{"compound": "orthorhombic Sc3Co2Ge7", "space_group": "Cmmm", "method": "r2SCAN", "DOS(EF) [per eV per atom]": 0.50}
{"compound": "hexagonal Ba2RhCuSb2", "space_group": "P-6m2", "method": "r²SCAN+rVV10", "DOS(EF) [per eV per atom]": 0.72}
{"compound": "Zr3As", "space_group": "P42/n", "method": "r2SCAN", "DOS(EF) [per eV per atom]": 0.68}
{"compound": "tetragonal La3YBi2", "space_group": "P-4m2", "method": "r²SCAN+rVV10", "DOS(EF) [per eV per atom]": 0.76}
{"compound": "Ta4MnCo", "space_group": "I422", "method": "r2SCAN", "DOS(EF) [per eV per atom]": 0.89}
{"compound": "tetragonal Rh5AuAl4", "space_group": "P4/mmm", "method": "r2SCAN", "DOS(EF) [per eV per atom]": 0.30}
{"compound": "tetragonal Sr2RhPt3Ga4", "space_group": "P-4m2", "method": "r2SCAN", "DOS(EF) [per eV per atom]": 0.38}
{"compound": "orthorhombic Sr3Ag4Sn4", "space_group": "Immm", "method": "r2SCAN", "DOS(EF) [per eV per atom]": 0.54}
{"compound": "monoclinic ZrPd8Cu2", "space_group": "C2/m", "method": "r2SCAN", "DOS(EF) [per eV per atom]": 0.40}
{"compound": "rhombohedral YMoFe", "space_group": "R-3m", "method": "r2SCAN", "DOS(EF) [per eV per atom]": 0.85}
{"compound": "orthorhombic Y5Sb4S", "space_group": "Immm", "method": "r²SCAN+rVV10", "DOS(EF) [per eV per atom]": 0.23}
{"compound": "orthorhombic ZnTi6N4", "space_group": "Cmcm", "method": "r2SCAN", "DOS(EF) [per eV per atom]": 0.46}
{"compound": "monoclinic TiPd8In2", "space_group": "C2/m", "method": "r2SCAN", "DOS(EF) [per eV per atom]": 0.50}
{"compound": "orthorhombic La6In5Sb", "space_group": "Immm", "method": "r2SCAN", "DOS(EF) [per eV per atom]": 0.71}
{"compound": "tetragonal Ca2CuGa7", "space_group": "P4mm", "method": "r2SCAN", "DOS(EF) [per eV per atom]": 0.20}
{"compound": "tetragonal Sr5Pd2In", "space_group": "I4/mcm", "method": "r2SCAN", "DOS(EF) [per eV per atom]": 0.32}
{"compound": "triclinic Mg2Ag4In", "space_group": "P1", "method": "r2SCAN", "DOS(EF) [per eV per atom]": 0.29}
{"compound": "hexagonal BaPd3Zn2", "space_group": "P6/mmm", "method": "r2SCAN", "DOS(EF) [per eV per atom]": 0.28}
{"compound": "orthorhombic Pd6Cu2Zn", "space_group": "Fmmm", "method": "r2SCAN", "DOS(EF) [per eV per atom]": 0.58}
{"compound": "orthorhombic SnTe2Se", "space_group": "Cmcm", "method": "r²SCAN+rVV10", "DOS(EF) [per eV per atom]": 0.36}
{"compound": "Mg4CuIn3", "space_group": "P4/mmm", "method": "r2SCAN", "DOS(EF) [per eV per atom]": 0.35}
{"compound": "LaMgPt", "space_group": "P21/m", "method": "r2SCAN", "DOS(EF) [per eV per atom]": 0.68}
{"compound": "tetragonal MnFePt6", "space_group": "P4/mmm", "method": "r2SCAN", "DOS(EF) [per eV per atom]": 0.62}
{"compound": "Ca4SnBi2", "space_group": "C2/m", "method": "r²SCAN+rVV10", "DOS(EF) [per eV per atom]": 0.002}